NaCl-type aluminum phosphide by DFT-r2SCAN => a-axis lattice constant 5.047 Å, density 2.994 g/cm3, average distance from each atom to its closest neighbor 2.524 Å [lab value: AlP (cubic, F-43m): density 2.4 g/cm³ (300 K)]